Simulation summary

r²SCAN on a learned potential's geometries gives an added hydrogen atom in amorphous Ta75Si25 (mean of the per-cell values) (remark: a learned potential made the glass; too high, as those sites weren't relaxed in DFT) a median relative energy of the remaining sites above the ground-state site of 0.45 eV. r²SCAN on a learned potential's geometries gives an added chlorine atom in amorphous Ru37Ta37N26 (mean of the per-cell values) (remark: a learned potential made the glass; too high, as those sites weren't relaxed in DFT) a median relative energy of the remaining sites above the ground-state site of 3.44 eV.